Simulation summary

Within DFT (r2SCAN), La2GdO3 (space group P-3m1) is found to have a net spin moment of 0.00 μ_B/atom.
MgHgS2 (space group P-4m2) was studied in hybrid DFT (HSE06), where its net spin moment equals 0.00 μ_B/atom.
Within r²SCAN+U, GeVF5 (space group No. 15) (remark: the magnetic order is undecided) is found to have a net spin moment of 0.29 μ_B/atom.
Within r²SCAN0, Ruddlesden–Popper Ba3Zr2O7 is found to have a net spin moment of 0.00 μ_B/atom.